{"formula": "amorphous InGaZnO4 with a low mass density of 5.24 g cm⁻³", "case": "O atom (bonded to 1 In and 2 Zn at 1.86 to 2.05 Å), undefected host, quenched structure no. 3", "xc": "r²SCAN", "remark": "such values missed their lab check; a learned potential made the glass", "¹⁷O C_Q [MHz]": 4.42, "quadrupole asymmetry parameter η": 0.24}